orthorhombic Ti11Co4Pd9 [Cmmm, No. 65] by DFT (r2SCAN) -> heat of formation -0.49 eV atom⁻¹
Mg2Ni2Al [C2/c] by DFT (r2SCAN) -> heat of formation -0.27 eV atom⁻¹
monoclinic Li2Cu2UTe4 [C2/m, No. 12] by r²SCAN+rVV10 -> heat of formation -0.71 eV atom⁻¹
monoclinic Na2CdOsO6 [P21/c, No. 14] by DFT (r2SCAN) -> heat of formation -1.37 eV atom⁻¹
MgAu5Te [P4/mmm] by DFT (r2SCAN) -> heat of formation -0.17 eV atom⁻¹
triclinic C22H18N4O6 [P-1, No. 2] by r²SCAN+rVV10 -> heat of formation -0.19 eV atom⁻¹
orthorhombic MnRhAs2 [Pmn21, No. 31] by DFT (r2SCAN) -> heat of formation -0.46 eV atom⁻¹
triclinic Li2Cr3(P2O7)2 [P-1, No. 2] by r²SCAN+U -> heat of formation -2.40 eV atom⁻¹
monoclinic Ni8AlB2 [C2/m, No. 12] by DFT (r2SCAN) -> heat of formation -0.25 eV atom⁻¹
Ac2FeIrO8 [P-1] by r²SCAN+U -> heat of formation -2.12 eV atom⁻¹
Ca2YSc [P4mm] by DFT (r2SCAN) -> heat of formation 0.10 eV atom⁻¹
monoclinic LaCrF7 [P21/c, No. 14] by r²SCAN+U -> heat of formation -3.47 eV atom⁻¹
monoclinic La8Si3Sb3 [C2, No. 5] by r²SCAN+rVV10 -> heat of formation -1.05 eV atom⁻¹
cubic Cs4CaMn3F12 [Im-3m, No. 229] by r²SCAN+U -> heat of formation -3.20 eV atom⁻¹
monoclinic Tl3AgU2Te6 [C2/m, No. 12] by r²SCAN+rVV10 -> heat of formation -0.63 eV atom⁻¹
Na2ZnS2 [Ibam] by DFT (r2SCAN) -> heat of formation -1.17 eV atom⁻¹